Calculated properties

[r2SCAN+rVV10] Er(OH)2Br (P2_1/m): electron mass within layers = 1.2 m_e, electron density of states mass = 1.1 m_e, effective density of conduction states at 300 K = 3e+19 per cm³, distance to the next conduction band = 0.59 eV, hole mass = 1.7 m_e, hole mass within layers = 1.2 m_e
[r2SCAN+rVV10] BiSbO3 (Pnnm): electron mass within layers = 0.58 m_e, electron density of states mass = 1.8 m_e, effective density of conduction states at 300 K = 5.9e+19 per cm³, distance to the next conduction band = 0.00 eV, hole mass = 1.4 m_e, hole mass within layers = 0.97 m_e
[r2SCAN+rVV10] CoTa2S6 (C2/m): electron mass within layers = 1.1 m_e, electron density of states mass = 2.6 m_e, effective density of conduction states at 300 K = 1e+20 per cm³, distance to the next conduction band of its spin = 0.25 eV, hole mass = 0.57 m_e, hole mass within layers = 0.38 m_e
[r2SCAN+rVV10] InSI (indium sulfide iodide) (P2_1/c): electron mass within layers = 0.30 m_e, electron density of states mass = 0.29 m_e, effective density of conduction states at 300 K = 3.9e+18 per cm³, distance to the next conduction band = 0.06 eV, hole mass = 1.8 m_e, hole mass within layers = 1.6 m_e
[r2SCAN+rVV10] PtCr2O8 (C2/m): electron mass within layers = 0.91 m_e, electron density of states mass = 2.3 m_e, effective density of conduction states at 300 K = 8.5e+19 per cm³, distance to the next conduction band = 0.57 eV, hole mass = 2.2 m_e, hole mass within layers = 1.9 m_e
[r2SCAN+rVV10] DyTeI (Pmmn): electron mass within layers = 0.60 m_e, electron density of states mass = 1.5 m_e, effective density of conduction states at 300 K = 4.5e+19 per cm³, distance to the next conduction band = 0.00 eV, hole mass = 0.53 m_e, hole mass within layers = 0.35 m_e
[r2SCAN+U+rVV10] AuTiF6 (C2/m): electron mass within layers = 12 m_e, electron density of states mass = 22 m_e, effective density of conduction states at 300 K = 2.6e+21 per cm³, distance to the next conduction band of its spin = 1.61 eV, hole mass = 25 m_e, hole mass within layers = 18 m_e
[r²SCAN] CoInTiS3 (P2_1/m): electron mass within layers = 1.3 m_e, electron density of states mass = 3.2 m_e, effective density of conduction states at 300 K = 1.5e+20 per cm³, distance to the next conduction band of its spin = 0.03 eV, hole mass = 2.6 m_e, hole mass within layers = 2.5 m_e